First-principles data

Compound; Symmetry; System; measured; Method; Remark; Result
ordered Ge₀.₂₅Si₀.₇₅O₂; Cmmm; neutral V_O defect (site 1 of 3), calculated in a cell of 24 atoms; -; PBEsol; -; "mean outward displacement of first-shell atoms from the defect site -0.173 angstrom; largest displacement of a host atom 0.669 angstrom"
Hf₂GaSb₃ (hafnium gallium antimonide); P4̄m2; neutral V_Sb defect (9-fold site), supercell size: 24 atoms, reference: pure elements; -; MACE-MPA-0 (machine-learned potential); -; energy of formation 2.66 eV
galena (PbS); -; (001) surface, slab thickness = 14.7 Å; bulk PbS (rocksalt, Fm-3m): smallest direct gap 0.41 eV (300 K); LDA; -; computed direct gap Eg,dir 0.655 eV
C2 Hf1 N6 Zr7; Pm; -; -; r²SCAN; -; "DOS near EF (about ±0.4 eV) 0.277 states/eV per atom; energy relative to the composition-weighted average of Hf₄CN₃ and Zr₄CN₃ in their R3̄m forms 1.361 meV per atom"
S1 Se1 Sn1; P6₃mc; neutral Sᵢ defect, +1.6% biaxial epitaxial strain on (0001) (ordered-phase indexing), 24-atom simulation cell, elemental phases as reference; -; PBE+D3(BJ); -; energy of formation 0.94 eV
Co-Cu-Al compound CoCuAl; I4mm; -; -; PBEsol; -; ΔEf -0.22 eV/atom
Cl2 Hf1 N2 Zr1; -; neutral V_Hf defect in a sheet, calculated in a cell of 24 atoms; -; PBEsol; -; "total magnetization of the cell 2 μB; max. atomic spin moment ms 0.170 μB"
SnGeSi6; P-42m; -; -; PBE; -; "unit-cell parameter a 5.645 angstrom; lattice parameter c 5.654 angstrom"
ordered Hf₀.₅Ti₀.₅O₂; P2₁/m; N_O defect (site 1 of 4), substitution level 1/16; -; r²SCAN+rVV10; -; "total magnetization of the cell 1 μB; max. atomic spin moment ms 0.616 μB"
anhydrite (CaSO₄); Cmcm; (001) surface, slab thickness = 14.0 Å; -; r²SCAN+D3(BJ); -; valence band maximum below the vacuum level 7.47 eV
SnSi₂ (tin silicide); I4₁/amd; (110) surface, slab thickness = 7.0 Å; -; r²SCAN; doubtful: it includes the strain energy of another functional's geometry; surface formation energy 0.94 J/m2
InGa₂AlO₆ (indium gallium aluminum oxide); R3; -; -; PBEsol; -; "computed largest energy gap near the Fermi level 2.613 eV; computed ε(lowest unoccupied) − ε(highest occupied) 2.613 eV"
W3S4Se2; Cm; sheet, 1 layer; -; rev-vdW-DF2; -; "mean NN distance 2.442 angstrom; vertical distance between the top and bottom atoms 3.326 angstrom; unit-cell parameter a 3.212 angstrom; lattice parameter b 16.67 angstrom"
Bi1 In1 Ni6 Sb1 Sn1; Pmm2; -; -; SevenNet-l3i5 (machine-learned potential); -; "maximum zone-centre vibrational frequency of the computational cell 281.1 cm⁻¹; energy relative to the composition-weighted average of Ni₆In₂BiSb and Ni₆Sn₂BiSb in their Pmm2 forms 0.175 meV per atom"
LuScP₂ (lutetium scandium phosphide); P4/mmm; (110) surface, slab thickness = 10.9 Å; -; PBE; -; "mean NN distance 2.664 angstrom; film thickness (nucleus to nucleus) 8.411 angstrom; shortest interatomic distance 2.582 angstrom"
InGaAlN₃ (indium gallium aluminum nitride); P2₁; -; -; PBEsol; -; effective mass of electrons 0.18 m0